Simulation summary

## Cu4BaAs2 in R-3m, #166, (10-11)-oriented surface, outermost layer Cu, subsurface As
r2SCAN meta-GGA results
tensile surface stress averaged over directions: 0.5 N/m

## In2Sr4N in I41/amd, #141, neutral Vac_Sr defect, in the strontium-rich limit, 8e position at fractional coordinates 0, 0.25, 0.13
r2SCAN meta-GGA results
formation energy: 1.86 eV

## Nb7Sr6O21 in R-3, #148, (10-11)-oriented surface, outermost layer SrO, subsurface NbO2 and O
r2SCAN meta-GGA results
work function: 3.07 eV

## AlMg2AgTe4 in I-42m, #121, Be_Al defect, in the growth limit that most favours this defect
r²SCAN+rVV10 with HSE06 band edges results
formation energy with Fermi level at valence band top (charge 0): 1.05 eV
formation energy with Fermi level at valence band top (charge -1): 1.52 eV

## La3AgSiSe7 in P63, N on Se's site, site 6c at 0.11 0.59 0.72, in the growth that favours it most
r²SCAN with HSE06 band edges results
remark: further charges may be stable
formation energy with Fermi level in mid gap: 2.30 eV

## Ag2AsPSe4 in P1, #1, (1-10)-oriented surface, outermost layer Ag, subsurface Se, from the bulk band edges
r²SCAN+rVV10 results
electron affinity: 4.04 eV

## Sc0.5Zr0.5Au3 in Pmmn, #59, random-alloy phase
r2SCAN meta-GGA results
mean nearest neighbour distances (Sc–Au): 2.94 Å
mean nearest neighbour distances (Zr–Au): 2.95 Å

## Magnéli phase Ti6O11, neutral Vac_Ti defect, under Ti-rich conditions, 2i site with fractional coordinates 0.18, 0.3, 0.07
r²SCAN+U results
remark: Another defect let the crystal relax to a form that is 1 meV per atom lower, so the crystal is unstable at 0 K
formation energy: 3.50 eV

## β-Si3N4 in P63/m, #176, Al_Si-Al_Si complex
HSE06 hybrid DFT results
binding energy (positive if they attract) (Fermi level at the valence band's top): 0.20 eV
binding energy (positive if they attract) (Fermi level at mid-gap): -0.74 eV
binding energy (positive if they attract) (Fermi level at the conduction band's bottom): -0.74 eV
binding energy (positive if they attract) (between neutral defects): 0.20 eV

## TaTiC2 in P4/mmm, #123, dilute-limit Al incorporation
r2SCAN meta-GGA results
remark: it replaces Ti; with a chemical potential of -2.14 eV for the replaced atom
heat of solution from its element: 0.64 eV

## Cu2CdGeTe3.6Se0.4 in I-42m, random alloy
HSE06 hybrid DFT results
gaps to the conduction edge at other points (zone-boundary point k = (0.5, 0.5, 0)): 0.72 eV

## LaGaOS2 in Pbcm, Zr on La's site
r²SCAN with HSE06 band edges results
unpaired electrons (charge +1): 0.00
unpaired electrons (charge 0): 1
unpaired electrons (charge -1): 2

## Al6NaRb2F21 in C2, #5, Mg_Na defect
r²SCAN with HSE06 band edges results
remark: further charges may be stable; By its imaginary polar vibration the perfect crystal would distort at 0 K, and these numbers are for the undistorted form
unpaired electrons (charge +1): 0.00
unpaired electrons (charge 0): 1

## GaAs in F-43m, Y migration by the vacancy mechanism, zinc-blende, on Ga's site, paired with a vacancy of Ga, charge -3
HSE06 hybrid DFT results
migration barrier (in all three dimensions): 2.35 eV

## FeCrO3 in R-3c, random alloy
r²SCAN+U results
volume: 9.9 Å³/atom

## ZnGeAsP in Cc, #9, (110)-oriented surface, outermost layer half a layer of As, subsurface Zn, As and Ge, from the bulk band edges
HSE06 hybrid DFT results
electron affinity: 3.12 eV